crystal, space group, lab value, functional, bulk elastic modulus [GPa]
Al4SiO8, C2/m, "Al4SiO8 (mullite, Pbam): bulk modulus 166.5 GPa (single crystal, 298 K, derived from single-crystal elastic constants, resonant ultrasound spectroscopy)", MACE-MPA-0 (machine-learned potential), 187
SrCoAlO6, P-31c, -, PET-OMat-S (machine-learned potential), 90
Co2Fe5Ni5, C2/m, -, SevenNet-0 (machine-learned potential), 143
In4NAsSb2, P3m1, -, PET-OMat-S (machine-learned potential), 42